With PET-OMAD-S (machine-learned potential), we obtain for a neutral Vac_Zr center (site 1 of 3) in ordered Hf0.5Zr1.5TaN3 (Cm) (36-atom cell, μ_i = μ_i(pure element)) a defect formation enthalpy ΔH_f of 3.47 eV.

With hybrid DFT (HSE06), we obtain for a neutral Sb_Pd center in Pd2Sn4Sb (R-3m) (28-atom cell, μ_i = μ_i(pure element)) (remark: doubtful: it includes the strain energy of another functional's geometry) a defect formation enthalpy ΔH_f of 2.11 eV.

With SevenNet-l3i5 (machine-learned potential), we obtain for a neutral Vac_H center in Sc2CrH6 (Fm-3m) (36-atom cell, μ_i = μ_i(pure element)) a defect formation enthalpy ΔH_f of 1.02 eV.

With DFT (LDA), we obtain for a neutral Au-on-Ga antisite (next to 1 Au and 4 Te) in AuGaTe2 (P1) (32-atom cell, from the pure elements) (remark: doubtful: it includes the strain energy of another functional's geometry) a defect formation enthalpy ΔH_f of 1.73 eV.

With DFT-PBEsol, we obtain for a neutral Vac_Ga center in ordered HfPdCuIn0.5Ga0.5 (P-4m2) (32-atom cell, μ_i = μ_i(pure element)) a defect formation enthalpy ΔH_f of 2.89 eV.

With MS-PBEl, we obtain for a neutral Vac_Nb center in Hf2Ta2NbC5 (I4/mmm) (50-atom cell, μ_i = μ_i(pure element)) (remark: doubtful: it includes the strain energy of another functional's geometry) a defect formation enthalpy ΔH_f of 5.48 eV.

With r2SCAN+rVV10, we obtain for a neutral Zn_Ni center (site 2 of 2) in Ni6ZnSn (P-6m2) (24-atom cell, μ_i = μ_i(pure element)) (remark: doubtful: it includes the strain energy of another functional's geometry) a defect formation enthalpy ΔH_f of -0.22 eV.

Calculations on a neutral Vac_S center (site 4 of 4) in PbSn2ZnS4 (Cm) (32-atom cell, μ_i = μ_i(pure element)) with DFT (r2SCAN) yield a defect formation enthalpy ΔH_f of 2.37 eV.

With DFT-PBEsol, we obtain for a neutral W_Ta center (site 1 of 3) in Ta6WC7 (C2/m) (56-atom cell, μ_i = μ_i(pure element)) (remark: doubtful) a defect formation enthalpy ΔH_f of 1.74 eV.

With DFT (LDA), we obtain for a neutral O interstitial in Sc5Al3N8 (P4mm) (32-atom cell, from the pure elements) (remark: doubtful: it includes the strain energy of another functional's geometry) a defect formation enthalpy ΔH_f of -1.06 eV.

Calculations on a neutral As-on-S antisite in AgAsS (Pnma) (48-atom cell, from the pure elements) with DFT-PBEsol yield a defect formation enthalpy ΔH_f of 1.02 eV.

With MS-PBEl, we obtain for a neutral Vac_Te center (site 1 of 3) in Y6InTe5 (C2/m) (36-atom cell, μ_i = μ_i(pure element)) (remark: doubtful: it includes the strain energy of another functional's geometry) a defect formation enthalpy ΔH_f of 3.58 eV.